DFT results

At the rev-vdW-DF2 level, sudovikovite (PtSe₂) shows an electronic density of states near the Fermi level (within about 0.4 eV) of 0.293 states/eV per atom. According to DFT-HSE06, the (110) surface plane of Rh₂NiAl₃ intermetallic (P4/mmm) (6.3-Å-thick slab) has a vacuum work function of 4.8 eV. At the PBEsol+D3(BJ) level, a Bi atom occupying a Si lattice site (Bi_Si) in BaO₈Si₂Te (C2/m) (site fraction 1/6) shows a total magnetic moment per cell of 1 μ_B. According to DFT-HSE06, the (100) surface of Ca2In2Bi3 (C2/m) (8.1 Å film) has a vacuum work function of 3.8 eV. According to DFT-PBEsol, Sr6GeN2 (C2/m) has a lowest zone-center optical phonon frequency (negative if imaginary) of 56.16 1/cm. According to MS1, La2PtAl6Si4 (R-3m) has an electronic density of states near the Fermi level (within about 0.4 eV) of 0.268 states/eV per atom. According to PBEsol+U, Ca3CoMnO6 (R-3c) has a total magnetic moment per atom of 0.5 μ_B/atom. According to DFT-PBEsol, a neutral Pd-on-Ga antisite (Pd_Ga) in Pd₃Cu₃Ga₂ intermetallic (Pmmm) (32 atoms per supercell) has an electronic density of states near the Fermi level (within about 0.4 eV) of 0.277 states/eV per atom. According to DFT-HSE06, a Zr atom occupying a Sc lattice site (Zr_Sc) in potassium sodium scandium bromide (KNa₂ScBr₆) (R3) (site fraction 1/4) has a theoretical width of the largest electronic gap close to E_F of 3.118 eV, a theoretical energy gap between occupied and unoccupied states of 1.654 eV, a total magnetic moment per cell of 1 μ_B and a maximum site-projected spin moment of 0.711 μ_B. At the DFT-r2SCAN level, HfZr2Ta3N6 (P3m1) shows an electronic density of states near the Fermi level (within about 0.4 eV) of 0.292 states/eV per atom. According to HSEsol, the (001) surface plane of calcium lead sulfide (CaPb₄S₅) (Immm) (10.4-Å-thick slab) has an ionization energy of 4.7 eV. According to DFT-r2SCAN, Ca2ScCuO6 (Fm-3m) has a volume per atom of 11 Å³ per atom.